Ta7Pt in I4/mmm, No. 139 by r2SCAN -> mean atomic volume 18 Å³/atom